Simulation summary

- LaSn2BiO6 [R-3], +1% uniaxial strain along [11-20]: PBEsol energy relative to the unstrained cell 0.237 meV/atom, uniaxial stress, positive in tension 0.577 GPa
- orthorhombic Ti3Re4Si [Pmmm]: LDA (remark: doubtful: it includes the strain energy of another functional's geometry) energy of formation -0.39 eV per atom
- tetragonal UPd2Si2 [I4/mmm]: HSE06 net moment 0.00 μB per atom
- Rb2AgF5 [P4/mmm], -0.5% uniaxial strain along [100]: v2-sregTM density of states within about 0.2 eV of the Fermi level 0.639 states/eV per atom
- Ca2OsBiO6 [R-3]: PBEsol (remark: doubtful: the cell isn't fully relaxed) volume 13.5 Å³ per atom
- rhombohedral SnSi7C3Ge5 [R3m], +0.75% shear, axes [1-100] and [11-20]: HSE06 density of states within about 0.4 eV of the Fermi level 0.048 states/eV per atom, energy relative to the unstrained cell 0.199 meV/atom, shear stress 0.480 GPa
- tetragonal Co4AgRu5 [P4/mmm], lattice parameters set to Co4AgAl5 values: PBEsol+DMFT largest lasting moment of a d shell in the paramagnet 0.913 μB, largest instantaneous moment of a d shell 1.653 μB, mass enhancement of the quasiparticles 2.034
- tetragonal TiPt7 [I4/mmm], (001) plane strained biaxially by +1%: EAM (force field) energy relative to the unstrained cell 1.755 meV/atom, mean in-plane stress, positive in tension 1.792 GPa
- trigonal Hg5PbS3Se3 [P3m1]: PBEsol energy of formation -0.18 eV per atom
- rhombohedral ScAsO3 [R3m]: PBEsol mean electron mass 1.08 electron masses
- rhombohedral CuInSi2O6 [R3]: MACE-MPA-0 (machine-learned potential) elastic constant C44 36.23 GPa, Poisson's ratio (Hill average) 0.318, longitudinal speed of sound in a polycrystal 6.920 km/s, transverse speed of sound in a polycrystal 3.574 km/s, elastic Debye temperature 548.7 K
- tetragonal MgSnF6 [P4/mmm], ordered P4/mmm structure with 33% unlike-atom pairs: r²SCAN density 3.325 g/cm³, mean distance to the nearest neighbour 1.958 Å
- rhombohedral KIF6 [R-3m]: r²SCAN volume 17.6 Å³ per atom
- cubic CoInSn [F-43m]: PET-OMat-S (machine-learned potential) longitudinal speed of sound in a polycrystal 4.073 km/s, transverse speed of sound in a polycrystal 2.069 km/s, elastic Debye temperature 254.7 K
- Ta2Nb9 [C2/m]: PET-OMAD-S (machine-learned potential) bulk modulus 152 GPa
- monoclinic C6H6N2OS2 [P21]: rVV10 lowest optical phonon at the zone centre (negative if imaginary) 52.33 cm⁻¹